Calculated properties

| compound | space group | case | method | remark | result |
|---|---|---|---|---|---|
| HfZrO4 | Pc | W on Hf's site next to interstitial O, polar orthorhombic phase, Hf and Zr in alternate (001) planes, charge -1, spin 1/2, about C1 symmetry, nucleus: W with 7 O at 1.85 to 2.24 Å, part of the defect and with the most spin | hybrid DFT (HSE06) | - | net spin on the atom (in its Voronoi cell) 0.768 electrons; net s spin on the atom (in its PAW sphere) 0.046 electrons; net p spin on the atom (in its PAW sphere) 0.003 electrons; net d spin on the atom (in its PAW sphere) 0.745 electrons |
| amorphous gallium zinc oxide with an atomic Ga:Zn ratio of 5:1 | - | O atom (bonded to 2 Ga and 1 Zn; 2.99 Å from the defect) at an O vacancy holding one H (charge +1; as H on metal; the missing O was bonded to 3 Ga; nearest metals Ga at 1.8 Å, Ga at 2.1 Å, Ga at 2.9 Å, Ga at 3.1 Å and Ga at 3.7 Å) | LAK on r2SCAN geometries | such values missed their lab check; a learned potential made the glass; includes a lasting rearrangement of the glass | quadrupole coupling C_Q of ¹⁷O 4.42 MHz |